Simulation summary

crystal	space group	case	functional	remark	result
4H-SiC	-	S_C–V_C center, C_h–C_k site pair, M(q = +3) = 1 μ_B, M(q = +2) = 0 μ_B	DFT-r2SCAN	the pair isn't bound at some charges; such values missed their lab check	E_rel (q = +3, from the q = +2 geometry) 0.52 eV; HR factor, q = +3, starting at the q = +2 geometry 11; effective vibrational quantum ħΩ at charge +3 along the generalized coordinate Q between charge states +3 and +2 42 meV; E_rel (q = +2, from the q = +3 geometry) 0.55 eV; HR factor, q = +2, starting at the q = +3 geometry 11; effective vibrational quantum ħΩ at charge +2 along the generalized coordinate Q between charge states +3 and +2 46 meV
sapphire (Al2O3)	-	V_O–V_O center, μ_tot(q = 0) = 0 μB, μ_tot(q = -1) = 1 μB	HISS	such values missed their lab check	E_rel (q = 0, from the q = -1 geometry) 1.38 eV; HR factor, q = 0, starting at the q = -1 geometry 30; effective vibrational quantum ħΩ at charge 0 along the generalized coordinate Q between charge states 0 and -1 38 meV; E_rel (q = -1, from the q = 0 geometry) 1.18 eV; HR factor, q = -1, starting at the q = 0 geometry 28; effective vibrational quantum ħΩ at charge -1 along the generalized coordinate Q between charge states 0 and -1 33 meV
monoclinic ZrO2	P21/c	interstitial C, net spin 1 μB at charge +3 and 0 μB at charge +2, in a metastable form at charge +3	DD-r²SCAN	one charge is never the lowest (negative U); such values missed their lab check	E_rel (q = +3, from the q = +2 geometry) 1.32 eV; HR factor, q = +3, starting at the q = +2 geometry 29; effective vibrational quantum ħΩ at charge +3 along the generalized coordinate Q between charge states +3 and +2 41 meV; E_rel (q = +2, from the q = +3 geometry) 1.67 eV; HR factor, q = +2, starting at the q = +3 geometry 31; effective vibrational quantum ħΩ at charge +2 along the generalized coordinate Q between charge states +3 and +2 50 meV
monoclinic HfO2	-	Lu_Hf–V_O center, 3-coordinate O site, mean O–Hf bond length 2.08 Å, spin-only moments 0 μB (charge -1) and 1 μB (charge -2)	DFT-r2SCAN	the pair isn't bound at some charges; one charge would lose its carrier to a band; such values missed their lab check	E_rel (q = -1, from the q = -2 geometry) 0.74 eV; HR factor, q = -1, starting at the q = -2 geometry 18; effective vibrational quantum ħΩ at charge -1 along the generalized coordinate Q between charge states -1 and -2 32 meV; effective vibrational quantum ħΩ at charge -2 along the generalized coordinate Q between charge states -1 and -2 29 meV